Simulation summary

Crystal & System & Functional & Remark & NQCC C_Q for ¹⁷O [MHz] \\
\hline
InGaZnO4 (amorphous, quench rate = 3 K/ps) & O atom (bonded to 3 Ga; 3.80 Å from the defect) at interstitial H (charge +1; as a hydroxyl; nearest metals Ga at 2.4 Å, In at 2.6 Å, Zn at 2.7 Å, Zn at 2.7 Å and Ga at 2.9 Å) & HSE06 on r²SCAN geometries & such values missed their lab check; a learned potential made the glass & 4.98 \\